{"formula": "monoclinic ZrO2", "sg": "P21/c", "case": "Ga on Zr's site next to Ta on Zr's site, charge +1, spin 1/2, about C1 symmetry, nucleus: Ta with 7 O at 1.95 to 2.26 Å, part of the defect, 4.1 Å from the atom with the most spin", "xc": "PBEsol on HSE06 geometries", "remark": "transition-metal guests' couplings missed their lab check; a lower, rearranged state exists; the PAW potential made test molecules' isotropic parts too large; the isotropic part lacks core polarization", "isotropic hyperfine coupling constant of ¹⁸¹Ta [MHz]": -0.92}